DFT results

ordered In0.125Ga0.25Al0.625N [P-42m, #111]; HSE06@PBE; theoretical max. energy gap near EF: 3.605 eV; theoretical occupied-unoccupied gap: 3.605 eV
low cristobalite (silicon(IV) oxide); HSE06@PBE; theoretical max. energy gap near EF: 7.266 eV; theoretical occupied-unoccupied gap: 7.266 eV; vs experiment: SiO2 (phase not stated): band gap = 9.0 eV (indirect)